{"formula": "pristine MgO(100)", "case": "surface Mg atom (bonded to 5 O, and to O of the adsorbate; 0.1 Å above the adsorbate-free surface's top heavy atom) beside intact adsorbed hexafluoroacetylacetone (enol), at a coverage of 0.71/nm²", "xc": "HSE06 ΔSCF on r2SCAN+rVV10 geometries", "remark": "its lab check passed, but had no case like this; its calibration, in a metal, may not carry over; at best metastable, as a reacted form is lower; a bond of the surface opens", "BE(Mg 2p3/2) relative to E_vac of the surface prior to adsorption (single-line experimental calibration) [eV]": 53.81}